We ran DFT (PBEsol) on Mg4Ge2SnSiN8 (space group P1) and found that its energy of mixing from Mg2GeSiN4 and Mg2GeSnN4 in the Pc structure is -0.566 meV/atom.